compound  space group  case  method  remark  result
W2PtCo2Si4  P3m1  -  optB86b-vdW  doubtful: it includes the strain energy of another functional's geometry  energy of formation -0.1 eV/atom
MnCu3Al2  Cmmm, No. 65  under 8 GPa pressure  PBEsol+DMFT  -  largest lasting moment of a d shell in the paramagnet 2.640 μB; largest instantaneous moment of a d shell 2.983 μB
C5As4  R3c, No. 161  -  r2SCAN+rVV10  -  volume 22 Å³/atom
Sr2CaIn2As4  C2/m  -  PBEsol  -  energy of formation -0.8 eV/atom
ZrTi2Pd5  P4/mmm, No. 123  -  HSE06  -  density of states within about 0.4 eV of the Fermi level 0.470 states/eV per atom
W2MoSiC4  P3m1  -3% biaxial strain in the (0001) plane, other dimensions held  HSE06  -  density of states within about 0.4 eV of the Fermi level 0.357 states/eV per atom
SiSb3  R-3m  -  PET-MAD-S 1.6 (machine-learned potential)  without LO-TO splitting  top optical phonon 247 cm-1
Gd4BiSbN4  P4/mmm, No. 123  -  PBEsol  -  elastic constant C13 39.16 GPa; elastic constant C33 39.17 GPa; elastic constant C44 14.58 GPa; largest spin moment on one atom 6.715 μB; Poisson's ratio (Hill average) 0.321; longitudinal speed of sound in a polycrystal 2.913 km/s
Ti2TaW6  C2/m, No. 12  -  HSE06  -  density of states within about 0.2 eV of the Fermi level 0.688 states/eV per atom
Cu2ZnSiSSe3  Cm, No. 8  -  r2SCAN  -  mean distance from the Zn site to its 4 nearest neighbours 2.450 Å
Zr2Se3Te  C2/m  -  HSE06+D3  -  computed smallest direct gap 0.554 eV
Fe4CoNi15  P4/mmm, No. 123  ε_[110] = -2%, uniaxial  PBEsol  -  net moment 1.1 μB/atom